We ran rev-vdW-DF2 on HfSe5 (space group Pmmn) and found that its theoretical density is 5.90 g/cm3, its E_compound − E_competing phases is 26 meV atom⁻¹ and its density of states at the Fermi level is 0.00 per eV per atom.
We ran DFT (r2SCAN) on Ba11AlSb3As6 (space group Iba2) and found that its theoretical density is 5.06 g/cm3, its E_compound − E_competing phases is 59 meV atom⁻¹ and its cohesive energy (E_coh) is 3.68 eV per atom.
We ran r2SCAN+rVV10 on CH2BN (space group Pmm2) and found that its theoretical density is 1.70 g/cm3, its E_compound − E_competing phases is 21 meV atom⁻¹ and its cohesive energy (E_coh) is 5.37 eV per atom.
When SrCaSnSi2 (space group Pnma) is calculated with DFT (r2SCAN), the theoretical density is 3.99 g/cm3, the E_compound − E_competing phases is 118 meV atom⁻¹, the cohesive energy (E_coh) is 3.75 eV per atom and the density of states at the Fermi level is 0.34 per eV per atom.
When FeNi2Pt (space group P4_2/mmc) is calculated with DFT (r2SCAN), the theoretical density is 12.49 g/cm3, the E_compound − E_competing phases is 28 meV atom⁻¹, the cohesive energy (E_coh) is 5.13 eV per atom and the density of states at the Fermi level is 0.98 per eV per atom.
We ran r2SCAN+rVV10 on DyHS (space group P-6m2) and found that its theoretical density is 7.29 g/cm3 and its E_compound − E_competing phases is -103 meV atom⁻¹.
When Na2MgSiS4 (space group I-42m) is calculated with r2SCAN+rVV10, the theoretical density is 2.38 g/cm3, the E_compound − E_competing phases is 35 meV atom⁻¹ and the cohesive energy (E_coh) is 3.93 eV per atom.
When Gd2CrTaO7 (space group Imma) is calculated with r2SCAN+U, the theoretical density is 8.07 g/cm3 and the E_compound − E_competing phases is 46 meV atom⁻¹.
We ran r2SCAN+rVV10 on RbTiO(NO3)3 (space group P2_1) and found that its theoretical density is 2.67 g/cm3, its E_compound − E_competing phases is 7 meV atom⁻¹ and its cohesive energy (E_coh) is 4.40 eV per atom.
When MgSb(AsF3)(BF4)2F3 (space group R3) is calculated with rev-vdW-DF2, the theoretical density is 3.28 g/cm3 and the E_compound − E_competing phases is 43 meV atom⁻¹.
We ran DFT (r2SCAN) on NiSb3 (space group Im-3) and found that its theoretical density is 7.26 g/cm3, its E_compound − E_competing phases is 15 meV atom⁻¹, its cohesive energy (E_coh) is 3.20 eV per atom and its density of states at the Fermi level is 0.63 per eV per atom.
When Ga6Sn2GeSe9 (space group P31m) is calculated with r2SCAN+rVV10, the theoretical density is 5.01 g/cm3, the E_compound − E_competing phases is 58 meV atom⁻¹ and the cohesive energy (E_coh) is 3.52 eV per atom.
When ordered Hf0.5Ti0.5B2 (space group Immm) is calculated with DFT (r2SCAN), the theoretical density is 8.06 g/cm3, the E_compound − E_competing phases is 29 meV atom⁻¹, the cohesive energy (E_coh) is 7.03 eV per atom and the density of states at the Fermi level is 0.11 per eV per atom.
We ran DFT (r2SCAN) on Sc3B3N (space group P-3m1) (nonmagnetic calculation) and found that its theoretical density is 3.74 g/cm3, its cohesive energy (E_coh) is 6.23 eV per atom and its density of states at the Fermi level is 0.299 per eV per atom.
We ran r2SCAN+rVV10 on CsInSb3As (space group P1) and found that its theoretical density is 5.03 g/cm3, its E_compound − E_competing phases is 33 meV atom⁻¹ and its cohesive energy (E_coh) is 2.79 eV per atom.
When Pt3AlO6 (space group R3m) is calculated with DFT (r2SCAN), the theoretical density is 9.96 g/cm3, the E_compound − E_competing phases is 216 meV atom⁻¹, the cohesive energy (E_coh) is 4.82 eV per atom and the density of states at the Fermi level is 0.08 per eV per atom.
We ran DFT-LDA on BaAcScZrO6 (space group C2/m) and found that its theoretical density is 7.23 g/cm3 and its E_compound − E_competing phases is 13 meV atom⁻¹.
In the lab, GeS2 (orthorhombic, Fdd2) shows a density of 3.01 g/cm³. In the lab, GeS2 (phase not stated) shows a cohesive energy of 3.63 eV per atom (heats of formation). We ran r2SCAN+rVV10 on GeS2 (space group P-4m2) and found that its theoretical density is 3.36 g/cm3 and its cohesive energy (E_coh) is 3.77 eV per atom.
When KSiB3 (space group R-3m) is calculated with r2SCAN+rVV10, the theoretical density is 2.58 g/cm3 and the cohesive energy (E_coh) is 5.04 eV per atom.
When ScBO3 (R-3c) is measured, the density is 3.45 g/cm³ (calcite type). We ran DFT (r2SCAN) on calcite-type ScBO3 (space group R-3c) and found that its theoretical density is 3.44 g/cm3, its E_compound − E_competing phases is -18 meV atom⁻¹ and its cohesive energy (E_coh) is 7.02 eV per atom.
We ran DFT (r2SCAN) on K2HfO3 (space group Cmc2_1) and found that its theoretical density is 4.78 g/cm3, its E_compound − E_competing phases is -23 meV atom⁻¹ and its cohesive energy (E_coh) is 5.48 eV per atom.
We ran r2SCAN+rVV10 on NaB7PO2N7F2 (space group P-1) and found that its theoretical density is 2.00 g/cm3, its E_compound − E_competing phases is 41 meV atom⁻¹ and its cohesive energy (E_coh) is 6.25 eV per atom.
We ran DFT (r2SCAN) on K2Na2BeP2 (space group C2/m) and found that its theoretical density is 1.63 g/cm3, its E_compound − E_competing phases is 0 meV atom⁻¹ and its cohesive energy (E_coh) is 2.59 eV per atom.
We ran DFT (r2SCAN) on BaC (space group C2/m) and found that its theoretical density is 3.57 g/cm3, its E_compound − E_competing phases is 31 meV atom⁻¹, its cohesive energy (E_coh) is 4.91 eV per atom and its density of states at the Fermi level is 0.64 per eV per atom.